First-principles data

alpha-cristobalite-like CO2 [P41212], (001) biaxial strain, ε = -3.6%; PBEsol+D3; mean electron effective mass: 0.98 m_e